[ωB97M-V/SMD//B3LYP-D4] aqueous cleavage of the Si-Si bond of Si(OH)F-Si on an edge of a ten-atom cage cut from silicon and capped with H, as on a (100) face (a cluster model of silicon) by acid hydrolysis with H3O⁺, with 3 extra explicit water molecules and 1 M etchant, via an associative route (remark: this method missed its lab check; the change with temperature is unreliable; probably too high, as the hydronium must stay beside the bond): Gibbs energy barrier at 80 °C (largest rise from the reactants or any minimum reached first) = 131.3 kJ/mol, log10 of the Eyring rate per bond in s⁻¹ (80 °C, 1 mol/L of etchant) = -6.5, Gibbs energy barrier at 160 °C (largest rise from the reactants or any minimum reached first) = 149.0 kJ/mol, log10 of the Eyring rate per bond in s⁻¹ (160 °C, 1 mol/L of etchant) = -5.0
[ωB97M-V/SMD//B3LYP-D4] the aqueous oxidation of the Si-Si bond of SiH2-SiH2 in the ring SiH2(SiH2)4 (a cluster model of amorphous silicon) by H2O2, 3 further explicit waters, etchant at 1 mol/L, multistep oxidation (remark: this method missed its lab check; the change with temperature is unreliable): Gibbs energy barrier at 80 °C (largest rise from the reactants or any minimum reached first) = 142.5 kJ/mol, log10 of the Eyring rate per bond in s⁻¹ (80 °C, 1 mol/L of etchant) = -8.2